Formula, Symmetry, System, Method, Remark, Lowest zone-centre optic mode frequency (negative when imaginary) [1/cm]
Ba3TaRu2O9, "P4/mmm, no. 123", -, SevenNet-l3i5 (machine-learned potential), not the ground state, 62.66
Pb3Au2O5F2, I4/mmm, -, SevenNet-l3i5 (machine-learned potential), doubtful: it relaxed to a cell whose proportions differ from the given one's by over 8%, -249.2
InAlNSb, "P3m1, no. 156", -, PET-OMat-S (machine-learned potential), -, 57.87
Na2NiO2, "Immm, no. 71", uniaxially strained by +1% along [100], r2SCAN, -, 148.0